Within DFT-PBEsol, T′-phase La2CuO4 (-0.75% (100) biaxial strain) is found to have a density of states within about 0.2 eV of the Fermi level of 0.143 states/eV per atom, an energy relative to the unstrained cell of 1.001 meV/atom and a mean in-plane stress, positive in tension of -1.571 GPa.